Calculated properties

According to PBEsol, hexagonal Sc2AgTiN4 in P-6m2 (-0.5% (0001) biaxial strain) has a D(E) averaged from about 0.2 eV below to about 0.2 eV above EF of 0.183 states/eV per atom, an energy difference ΔE with respect to the unstrained lattice of 0.709 meV atom⁻¹ and a mean in-plane stress (negative in compression) of -1.687 GPa.

According to r2SCAN, Si2GeSn in P3m1 (+2.4% biaxial strain in the (11-20) plane, other dimensions held) has a D(E) averaged from about 0.2 eV below to about 0.2 eV above EF of 0.176 states/eV per atom, an energy difference ΔE with respect to the unstrained lattice of 13.07 meV atom⁻¹ and a mean in-plane stress (negative in compression) of 3.613 GPa.

According to LDA, cubic sulfur in Pm-3m has a D(E) averaged from about 0.2 eV below to about 0.2 eV above EF of 0.444 states/eV per atom.

At the LDA (VWN) level, Sc5N4P in C2/m shows a D(E) averaged from about 0.2 eV below to about 0.2 eV above EF of 0.093 states/eV per atom.